Calculated properties

Compound  Space group  Theory  Calculated lowest direct bandgap [eV]
lithium hydrosulfide  Ama2  HSE06 hybrid DFT  4.625